First-principles data

- quartz (SiO2) in P3221, No. 154, Al_{Si}–B_{Si} center, charge -1, spin 1/2, about C1 symmetry, nucleus: O with 1 B at 1.44 Å and 1 Si at 1.60 Å, 2.3 Å from the atom with the most spin: HSE06 (remark: HSE06, which gave the structure, may spread the hole too far) isotropic hyperfine parameter a for ¹⁷O -21.1 MHz, ¹⁷O anisotropic hfi parameter (A∥ − a)/2 -13.7 MHz, electric quadrupole interaction constant eQV_zz/h of O-17 -5.93 MHz, EFG asymmetry (Vxx − Vyy)/Vzz 0.22, Voronoi spin population of the atom 0.076 electrons, s-orbital spin population in the atom's PAW sphere 0.003 electrons
- alpha-Al2O3 in R-3c, interstitial H next to interstitial H, charge +1, spin 1/2, about C1 symmetry, nucleus: O with 4 Al at 1.88 to 2.01 Å and 1 H at 1.93 Å, 1.93 Å from the atom with the most spin: r²SCAN on HSE06 geometries (remark: this charge is never the stable one; in a test radical the isotropic part was over 25% off the all-electron value) isotropic hyperfine parameter a for ¹⁷O -38.8 MHz, ¹⁷O anisotropic hfi parameter (A∥ − a)/2 -11.7 MHz
- zincite (ZnO), N_{O} center, charge 0, spin 1/2, about Cs symmetry, nucleus: O with 4 Zn at 1.96 to 1.98 Å, 3.27 Å from the atom with the most spin, mean of 2 alike: DD-PBE0 on HSE06 geometries (remark: its structure isn't quite that of the measured centre) isotropic hyperfine parameter a for ¹⁷O 1.15 MHz, ¹⁷O anisotropic hfi parameter (A∥ − a)/2 -1.18 MHz, electric quadrupole interaction constant eQV_zz/h of O-17 -0.28 MHz, Voronoi spin population of the atom 0.004 electrons
- anatase (TiO2), Cu_{Ti} center, charge 0, spin 3/2, about C2v symmetry, nucleus: O with 3 Ti at 1.92 to 2.00 Å, 3.83 Å from the atom with the most spin, mean of 4 alike: PBEsol on HSE06 geometries (remark: a lower, rearranged state exists) isotropic hyperfine parameter a for ¹⁷O -2.05 MHz, ¹⁷O anisotropic hfi parameter (A∥ − a)/2 -3.29 MHz, electric quadrupole interaction constant eQV_zz/h of O-17 -1.05 MHz, Voronoi spin population of the atom 0.062 electrons
- monoclinic HfO2 in P21/c, No. 14, H_{i}–N_{i} center, charge +1, spin 1/2, about C1 symmetry, nucleus: O with 4 Hf at 2.15 to 2.27 Å, 2.58 Å from the atom with the most spin: HSE06 (remark: this charge is never the stable one) isotropic hyperfine parameter a for ¹⁷O -16.4 MHz, ¹⁷O anisotropic hfi parameter (A∥ − a)/2 -6.46 MHz, electric quadrupole interaction constant eQV_zz/h of O-17 -0.73 MHz, EFG asymmetry (Vxx − Vyy)/Vzz 0.21, Voronoi spin population of the atom 0.037 electrons, s-orbital spin population in the atom's PAW sphere 0.002 electrons
- Si2N2O in Cmc21, B on Si's site next to a vacancy of N, charge -1, spin 1/2, about C1 symmetry, nucleus: O with 1 B at 1.42 Å and 1 Si at 1.62 Å, 1.42 Å from the atom with the most spin: HSE06 (remark: this charge is never the stable one) isotropic hyperfine parameter a for ¹⁷O -55.4 MHz, ¹⁷O anisotropic hfi parameter (A∥ − a)/2 -4.17 MHz, electric quadrupole interaction constant eQV_zz/h of O-17 -6.51 MHz, EFG asymmetry (Vxx − Vyy)/Vzz 0.35, Voronoi spin population of the atom 0.036 electrons, s-orbital spin population in the atom's PAW sphere 0.006 electrons
- ZnGaInO4 in P2/m, No. 10, V_{Ga}–H_{i} center, Ga and Zn ordered in rows, charge -1, spin 1/2, about C1 symmetry, nucleus: O with 2 Ga at 1.89 to 2.18 Å and 2 Zn at 1.98 to 1.99 Å, 2.55 Å from the atom with the most spin: r²SCAN on HSE06 geometries (remark: this charge is never the stable one; in a test radical the isotropic part was over 25% off the all-electron value) isotropic hyperfine parameter a for ¹⁷O -21.8 MHz, ¹⁷O anisotropic hfi parameter (A∥ − a)/2 -15.6 MHz
- HfZrO4 in Pc, vacancy of O next to a vacancy of Zr, polar orthorhombic phase, Hf and Zr in alternate (001) planes, charge -3, spin 1/2, on the O site with 1 Hf and 2 Zr at a mean 2.11 Å, about C1 symmetry, nucleus: O with 1 Zr at 1.92 Å and 1 Hf at 2.00 Å, 4.85 Å from the atom with the most spin: DD-PBE0 on HSE06 geometries isotropic hyperfine parameter a for ¹⁷O -9.32 MHz, ¹⁷O anisotropic hfi parameter (A∥ − a)/2 -1.35 MHz, electric quadrupole interaction constant eQV_zz/h of O-17 -0.89 MHz, Voronoi spin population of the atom 0.035 electrons